Task: estimate the scalar-relativistic PBE0 result for a neutral Lu atom interacting with a neutral Pt atom in vacuum (state: lowest found, energy reference: free atoms) (remark: not checked against measurements; lacks spin-orbit coupling, which matters here).
Answer: interaction energy (1.1 Å apart) 166.8 eV, interaction energy (1.2 Å apart) 101.5 eV, interaction energy (1.3 Å apart) 61.50 eV, interaction energy (1.4 Å apart) 36.41 eV, interaction energy (1.5 Å apart) 20.61 eV and interaction energy (1.6 Å apart) 10.62 eV

Task: estimate the scalar-relativistic LDA result for a neutral Ag atom interacting with a neutral Cd atom in vacuum (state: lowest found, energy reference: free atoms) (remark: not checked against measurements).
Answer: interaction energy (2.4 Å apart) -0.738 eV and interaction energy (2.6 Å apart) -0.880 eV

Task: estimate the scalar-relativistic CCSD(T) result for an isolated pair of neutral S and Ni atoms (lowest electronic state found, relative to the separate atoms) (remark: not checked against measurements; less sure, as one determinant describes the pair poorly).
Answer: interaction energy (0.6 Å apart) 492.6 eV and interaction energy (1.8 Å apart) -3.079 eV

Q: What does scalar-relativistic LDA give for a neutral Nb atom interacting with a neutral Pt atom in vacuum (state: lowest found, energy reference: free atoms) (remark: not checked against measurements; lacks spin-orbit coupling, which matters here)?
A: The interaction energy (1.8 Å apart) is -2.882 eV and the interaction energy (2 Å apart) is -5.869 eV.

Task: estimate the scalar-relativistic MP2 result for an isolated pair of neutral Br and Xe atoms (lowest electronic state found, relative to the separate atoms) (remark: not checked against measurements).
Answer: interaction energy (0.8 Å apart) 578.7 eV, interaction energy (0.9 Å apart) 365.4 eV, interaction energy (1 Å apart) 241.0 eV, interaction energy (1.1 Å apart) 164.3 eV, interaction energy (1.2 Å apart) 113.6 eV and interaction energy (1.3 Å apart) 78.96 eV

Q: What does scalar-relativistic MP2 give for a neutral Al atom interacting with a neutral Fe atom in vacuum (state: lowest found, energy reference: free atoms) (remark: not checked against measurements)?
A: The interaction energy (1 Å apart) is 54.92 eV, the interaction energy (1.5 Å apart) is 6.353 eV, the interaction energy (1.6 Å apart) is 3.487 eV, the interaction energy (2 Å apart) is -0.025 eV and the interaction energy (2.2 Å apart) is -0.483 eV.

Q: What does scalar-relativistic MP2 give for an isolated neutral Ar–Ar atom pair (state: lowest found, energy reference: free atoms) (remark: the same calculation in r2SCAN missed its lab check on noble gases' repulsion below 80 eV)?
A: The interaction energy (0.5 Å apart) is 782.6 eV, the interaction energy (0.6 Å apart) is 483.9 eV, the interaction energy (0.7 Å apart) is 322.8 eV, the interaction energy (0.8 Å apart) is 216.0 eV, the interaction energy (0.9 Å apart) is 143.4 eV and the interaction energy (1.1 Å apart) is 64.85 eV.

Q: What does scalar-relativistic r²SCAN give for a neutral Ga atom interacting with a neutral Cs atom in vacuum (state: lowest found, energy reference: free atoms) (remark: not checked against measurements)?
A: The interaction energy (0.3 Å apart) is 10065.0 eV, the interaction energy (0.35 Å apart) is 6804.3 eV, the interaction energy (0.4 Å apart) is 4766.9 eV, the interaction energy (0.45 Å apart) is 3349.5 eV, the interaction energy (0.5 Å apart) is 2414.9 eV and the interaction energy (0.6 Å apart) is 1356.1 eV.

Task: estimate the scalar-relativistic MP2 result for a neutral Mg atom interacting with a neutral Ca atom in vacuum (state: lowest found, energy reference: free atoms) (remark: not checked against measurements; less sure, as one determinant describes the pair poorly).
Answer: interaction energy (2.8 Å apart) 1.110 eV and interaction energy (3 Å apart) 0.752 eV

Task: estimate the scalar-relativistic MP2 result for a neutral Ca atom interacting with a neutral Zn atom in vacuum (state: lowest found, energy reference: free atoms) (remark: not checked against measurements).
Answer: interaction energy (2.8 Å apart) 0.361 eV, interaction energy (3 Å apart) 0.151 eV and interaction energy (3.25 Å apart) 0.021 eV

Q: What does scalar-relativistic r²SCAN give for a neutral Fe atom interacting with a neutral Ir atom in vacuum (state: lowest found, energy reference: free atoms) (remark: not checked against measurements; lacks spin-orbit coupling, which matters here)?
A: The interaction energy (1 Å apart) is 137.1 eV, the interaction energy (1.1 Å apart) is 80.80 eV, the interaction energy (1.2 Å apart) is 46.86 eV, the interaction energy (1.3 Å apart) is 26.66 eV, the interaction energy (1.4 Å apart) is 14.75 eV and the interaction energy (1.5 Å apart) is 7.556 eV.

Task: estimate the scalar-relativistic r²SCAN result for an isolated pair of neutral Sc and Br atoms (lowest electronic state found, relative to the separate atoms) (remark: not checked against measurements).
Answer: interaction energy (0.6 Å apart) 729.9 eV, interaction energy (0.7 Å apart) 450.4 eV, interaction energy (0.8 Å apart) 291.0 eV, interaction energy (0.9 Å apart) 190.0 eV, interaction energy (1 Å apart) 123.4 eV and interaction energy (1.1 Å apart) 81.00 eV

Q: What does scalar-relativistic Hartree-Fock give for a neutral Rh atom interacting with a neutral Ta atom in vacuum (state: lowest found, energy reference: free atoms) (remark: not checked against measurements)?
A: The interaction energy (0.8 Å apart) is 638.2 eV, the interaction energy (0.9 Å apart) is 374.8 eV and the interaction energy (1 Å apart) is 223.5 eV.

Q: What does scalar-relativistic CCSD(T) give for a neutral Al atom interacting with a neutral Ar atom in vacuum (state: lowest found, energy reference: free atoms) (remark: not checked against measurements)?
A: The interaction energy (1 Å apart) is 75.43 eV, the interaction energy (1.1 Å apart) is 52.24 eV, the interaction energy (1.2 Å apart) is 35.53 eV, the interaction energy (1.3 Å apart) is 24.00 eV, the interaction energy (1.4 Å apart) is 16.25 eV and the interaction energy (1.5 Å apart) is 11.09 eV.

Q: What does scalar-relativistic LDA give for a neutral Kr atom interacting with a neutral Tl atom in vacuum (state: lowest found, energy reference: free atoms) (remark: not checked against measurements)?
A: The interaction energy (0.35 Å apart) is 9933.0 eV, the interaction energy (0.4 Å apart) is 6860.4 eV, the interaction energy (0.45 Å apart) is 4832.7 eV, the interaction energy (0.5 Å apart) is 3440.4 eV, the interaction energy (0.6 Å apart) is 1859.3 eV and the interaction energy (0.7 Å apart) is 1087.7 eV.

Task: estimate the scalar-relativistic ωB97M-V result for a neutral Cu atom interacting with a neutral Re atom in vacuum (state: lowest found, energy reference: free atoms) (remark: not checked against measurements).
Answer: interaction energy (0.35 Å apart) 7671.9 eV, interaction energy (0.4 Å apart) 5172.5 eV, interaction energy (0.45 Å apart) 3615.4 eV, interaction energy (0.5 Å apart) 2595.1 eV, interaction energy (0.6 Å apart) 1382.3 eV and interaction energy (0.7 Å apart) 746.8 eV

Task: estimate the scalar-relativistic CCSD(T) result for a neutral P atom interacting with a neutral Ge atom in vacuum (state: lowest found, energy reference: free atoms) (remark: not checked against measurements).
Answer: interaction energy (0.2 Å apart) 9094.9 eV, interaction energy (0.25 Å apart) 5680.2 eV, interaction energy (0.3 Å apart) 3682.9 eV, interaction energy (0.35 Å apart) 2481.8 eV, interaction energy (0.4 Å apart) 1743.2 eV and interaction energy (0.45 Å apart) 1271.3 eV

Q: What does scalar-relativistic PBE0 give for an isolated pair of neutral Li and Ga atoms (lowest electronic state found, relative to the separate atoms) (remark: not checked against measurements)?
A: The interaction energy (0.7 Å apart) is 75.86 eV, the interaction energy (0.8 Å apart) is 46.73 eV, the interaction energy (0.9 Å apart) is 29.96 eV, the interaction energy (1 Å apart) is 19.97 eV, the interaction energy (1.1 Å apart) is 13.72 eV and the interaction energy (1.2 Å apart) is 9.592 eV.

Task: estimate the scalar-relativistic MP2 result for a neutral Mo atom interacting with a neutral Re atom in vacuum (state: lowest found, energy reference: free atoms) (remark: not checked against measurements).
Answer: interaction energy (0.9 Å apart) 369.5 eV and interaction energy (1 Å apart) 217.8 eV

Task: estimate the scalar-relativistic PBE0 result for a neutral Si atom interacting with a neutral Ba atom in vacuum (state: lowest found, energy reference: free atoms) (remark: not checked against measurements).
Answer: interaction energy (0.6 Å apart) 836.9 eV, interaction energy (0.7 Å apart) 507.1 eV, interaction energy (0.8 Å apart) 320.7 eV, interaction energy (0.9 Å apart) 214.9 eV, interaction energy (1 Å apart) 150.3 eV and interaction energy (1.1 Å apart) 106.6 eV

Q: What does scalar-relativistic Hartree-Fock give for a neutral S atom interacting with a neutral Y atom in vacuum (state: lowest found, energy reference: free atoms) (remark: not checked against measurements)?
A: The interaction energy (0.5 Å apart) is 1209.7 eV, the interaction energy (0.6 Å apart) is 689.5 eV, the interaction energy (0.7 Å apart) is 431.1 eV, the interaction energy (0.8 Å apart) is 284.0 eV, the interaction energy (0.9 Å apart) is 189.5 eV and the interaction energy (1 Å apart) is 124.9 eV.

Task: estimate the scalar-relativistic PBE0 result for a neutral K atom interacting with a neutral Ni atom in vacuum (state: lowest found, energy reference: free atoms) (remark: not checked against measurements).
Answer: interaction energy (1.1 Å apart) 39.89 eV, interaction energy (1.2 Å apart) 24.65 eV, interaction energy (1.3 Å apart) 14.95 eV, interaction energy (1.4 Å apart) 8.920 eV, interaction energy (1.5 Å apart) 5.272 eV and interaction energy (1.6 Å apart) 3.127 eV

Q: What does scalar-relativistic r²SCAN give for a neutral Sc atom interacting with a neutral Ir atom in vacuum (state: lowest found, energy reference: free atoms) (remark: not checked against measurements)?
A: The interaction energy (0.3 Å apart) is 9128.8 eV, the interaction energy (0.35 Å apart) is 6112.7 eV, the interaction energy (0.4 Å apart) is 4193.4 eV, the interaction energy (0.45 Å apart) is 2943.4 eV, the interaction energy (0.5 Å apart) is 2120.3 eV and the interaction energy (0.6 Å apart) is 1170.7 eV.

Q: What does scalar-relativistic Hartree-Fock give for a neutral Br atom interacting with a neutral Pd atom in vacuum (state: lowest found, energy reference: free atoms) (remark: not checked against measurements)?
A: The interaction energy (2.2 Å apart) is -1.770 eV.